First-principles data

rev-vdW-DF2 run on SiH2N(C(CH3)(NCH3))(CH3) on the NiSi(010) surface terminated by both Ni and Si (axes b < a < c) finished: d(N_ads–Si_surf), shortest = 1.77 Å, d(C_ads–Si_surf), shortest = 2.02 Å, d(N_ads–Ni_surf), shortest = 2.14 Å, minimum Si(ads)-Si(surf) bond distance = 2.29 Å, d(Si_ads–Ni_surf), shortest = 2.35 Å, d(H_ads–Ni_surf), shortest = 1.71 Å
rev-vdW-DF2 run on SiH3N(CH3)2 on δ-Ni2Si(100) in the b < a < c setting, Ni-terminated, precovered with Si (13.4 nm⁻²), lateral cell area: 1.05 nm² (remark: the surface itself rearranges) finished: d(N_ads–Si_surf), shortest = 2.02 Å, longest C–N bond in the adsorbed species = 1.50 Å, N–Si bond distance in the adsorbate = 1.84 Å, longest Si–H bond in the adsorbed species = 1.49 Å
rev-vdW-DF2 run on SiH3N(CH3)2 adsorbed on the CO-precovered Si-terminated Mo3Si(110) surface (3.0 CO/nm²), lateral cell area: 1.35 nm² finished: d(N_ads–Si_surf), shortest = 1.99 Å, d(Si_ads–Mo_surf), shortest = 2.52 Å, minimum Si(ads)-Si(surf) bond distance = 2.59 Å, d(H_ads–Mo_surf), shortest = 1.82 Å, longest C–N bond in the adsorbed species = 1.49 Å, N–Si bond distance in the adsorbate = 1.89 Å